With r²SCAN+U+rVV10, we obtain for the lithium vanadium chloride LiVCl₄ (space group P-1, No. 2) a quadrupole coupling size (V) of 8.34 MHz and a highest NQR line (V) of 1.62 MHz.

With r2SCAN meta-GGA, we obtain for the magnesium hafnium nitride MgHf₂N₃ (space group Pnma, No. 62) a reflectance (450 nm) of 9 %, a reflectance (550 nm) of 28 %, a reflectance (633 nm) of 50 % and a reflectance (650 nm) of 54 %.

Calculations on NaGaPH (space group P3m1, No. 156) with HSE06 hybrid DFT yield a computed band gap of 2.63 eV.

With r2SCAN meta-GGA, we obtain for Zr5Mn4Fe (space group P4/mmm) a resistivity times mean free path along worst axis of 17.4 ×10⁻¹⁶ Ω m² and a spin polarisation of current of 12 %.

With r²SCAN+rVV10, we obtain for C₇H₇NO₂ (space group P2₁, No. 4) a field gradient Vzz (N) of -7.87 ×10²¹ V/m², a field gradient's asymmetry (N) of 0.14, a quadrupole coupling size (N) of 3.89 MHz and a highest NQR line (N) of 3.05 MHz.

With r2SCAN meta-GGA, we obtain for LiNpO₂(PO₄) (space group P-1, No. 2) a nearest neighbours (P–O) of 1.53 Å, a nearest neighbours (Np–O) of 1.77 Å and a nearest neighbours (Li–O) of 2.01 Å.

Calculations on W₃TeO₁₂ (space group P1, No. 1) with r2SCAN meta-GGA yield an electrons per atom (filled shells, W 5d) of 3.0, a band centre from the valence band top (filled shells, W 5d) of -4.34 eV, an electrons per atom (filled shells, Te 5s) of 0.6, a band centre from the valence band top (filled shells, Te 5s) of -10.07 eV, an electrons per atom (filled shells, Te 5p) of 1.2 and a band centre from the valence band top (filled shells, Te 5p) of -6.05 eV.

Calculations on the manganese nickel gold nitride Mn₄NiAuN₂ (space group P-6m2, No. 187) with r2SCAN meta-GGA yield a volume of 11.9 Å³ per atom.

With r2SCAN meta-GGA, we obtain for the scandium gold silicide Sc₂AuSi₂ (space group C2/m, No. 12) an electrons per atom (filled shells, Sc 3d) of 1.9, a band centre from the Fermi level (filled shells, Sc 3d) of -1.96 eV, an electrons per atom (filled shells, Au 5d) of 9.5, a band centre from the Fermi level (filled shells, Au 5d) of -6.04 eV, an electrons per atom (filled shells, Si 3p) of 3.2 and a band centre from the Fermi level (filled shells, Si 3p) of -3.54 eV.

Calculations on intermetallic MgRh₂Sn₂ (space group P4/mbm, No. 127) with r2SCAN meta-GGA yield a reflectance (450 nm) of 43 %, a reflectance (550 nm) of 48 %, a reflectance (633 nm) of 50 % and a reflectance (650 nm) of 50 %.

Calculations on intermetallic La₂Rh₂Au (space group P4/mbm, No. 127) with r2SCAN meta-GGA yield a nearest neighbours (La–Rh) of 2.82 Å and a nearest neighbours (Rh–Au) of 2.95 Å.

Calculations on the mercury zinc palladium fluoride HgZnPdF₆ (space group P-31c, No. 163) with r²SCAN shifted to the HSE06 gap yield an onset of direct absorption at 1 per μm of 3.71 eV, a computed onset above band gap of 0.54 eV, an onset of direct absorption at 10 per μm of 4.88 eV, a direct absorption at 589 nm of 0.00 per μm and an efficiency of an ideal solar cell 0.5 μm thick by direct absorption of 0.8 %.